DFT results

- TaWMo2 (110) (Fm-3m), 4.5 Å thick: PBEsol surface energy 3.14 J/m2
- B20 AuBe (001), 4.7 Å thick: PBEsol+D3(BJ) (remark: doubtful: it includes the strain energy of another functional's geometry) surface energy 2.13 J/m2
- B2 RuTi (110) (Pm-3m), 8.7 Å thick: r²SCAN (remark: doubtful: it includes the strain energy of another functional's geometry) surface energy 2.79 J/m2
- epsilon-TaN (10-10) (P-62m), 10.6 Å thick: PBE surface energy 3.28 J/m2
- HfZrAl6 (100) (I4mm), 4.0 Å thick: PET-OMat-S (machine-learned potential) surface energy 1.58 J/m2
- AlGaP2 (11-20) (P3m1), 3.9 Å thick: PBEsol (remark: doubtful: it includes the strain energy of another functional's geometry) surface energy 0.76 J/m2
- C49 TiSi2 (001), 7.1 Å thick: r²SCAN (remark: doubtful: it includes the strain energy of another functional's geometry) surface energy 1.69 J/m2
- CoPdNi (110) (I4mm), 3.7 Å thick: MACE-MPA-0 (machine-learned potential) surface energy 1.78 J/m2
- bcc In (111), 6.6 Å thick: PBEsol (remark: doubtful: it includes the strain energy of another functional's geometry) surface energy 0.47 J/m2; vs expt.: In (I4/mmm): mean surface energy 0.63 J/m² (generally measured just below the melting point)
- Ni3Sn4 (110) (C2/m), 3.9 Å thick: SevenNet-l3i5 (machine-learned potential) surface energy 0.85 J/m2
- NiFe (11-20) (R-3m), 5.0 Å thick: MACE-MPA-0 (machine-learned potential) surface energy 2.34 J/m2
- WPt3 (100) (I4/mmm), 5.9 Å thick: PBE surface energy 2.40 J/m2
- rocksalt HfC (001) (Fm-3m), 14.0 Å thick: MACE-MPA-0 (machine-learned potential) surface energy 2.01 J/m2; vs expt.: HfC (phase not stated): mean surface energy 1.825 J/m² (1773 K, multiphase equilibrium)
- CaC2-II (010) (C2/c), 8.2 Å thick: revTPSS (remark: doubtful: it includes the strain energy of another functional's geometry) surface energy 0.89 J/m2
- CsCl-type ScRu (110), 9.0 Å thick: PET-OMAD-S (machine-learned potential) surface energy 2.02 J/m2
- CuAl3 (10-10) (P-3m1), 4.8 Å thick: PBEsol surface energy 0.76 J/m2